Computed values

[r2SCAN molecular dynamics] β-Si₃N₄(0001) (clean, reconstructed surface), one impact of a neutral 50 eV Ar atom, perpendicular impact on a slab at 0 K, lateral offsets of 0.67 Å from N lying 0.5 Å below the uppermost host atom and 1.64 Å from Si lying 0.9 Å below it, depth negative above that atom (remark: one trajectory, not a mean): Ek(projectile) at t = 0.8 fs = 50.00 eV, Ek(projectile) at t = 5 fs = 49.76 eV, Ek(projectile) at t = 9.2 fs = 47.80 eV, Ek(projectile) at t = 13.6 fs = 38.72 eV, Ek(projectile) at t = 18.7 fs = 27.93 eV, Ek(projectile) at t = 24.7 fs = 21.07 eV
[r2SCAN molecular dynamics] hydroxylated m-HfO₂(1̄11) (2.3 terminal + 2.3 bridging OH nm⁻²), one impact of a neutral 50 eV Ar atom, incident along the normal, aimed at a point 0.1 Å from the highest Hf atom, on a line that passes 1.78 Å from O 0.7 Å below the top and 0.10 Å from Hf 1.7 Å below the top, slab at 0 K, at the moment of the greatest force on the projectile (remark: the pseudopotentials make the closest collision's repulsion too high; the total energy wasn't well conserved; one trajectory, not a mean): projectile kinetic energy = 0.68 eV